Q: What does TASK on r2SCAN geometries give for orthorhombic Pmc2₁ MgZnO2 with Al at 2.6×10²¹ cm⁻³ on 12.5% of Zn sites (ordered alloy, periodic array of neutral dopants, at the undoped r2SCAN lattice, no spin-orbit coupling) (remark: the same calculation in HSE06 missed its lab check)?
A: The calculated shift in bandgap energy from the undoped to the doped crystal (host-like band edges) is -0.101 eV.

Task: estimate the HSE06 hybrid DFT result for an Os atom occupying a Zr lattice site (Os_Zr) in monoclinic ZrO2 (charge -1, spin 1/2, about C1 symmetry, nucleus: Zr with 7 O at 2.06 to 2.26 Å, 3.19 Å from the atom with the most spin) (remark: not checked against measurements).
Answer: ⁹¹Zr quadrupole coupling constant C_Q -20.2 MHz and η 0.14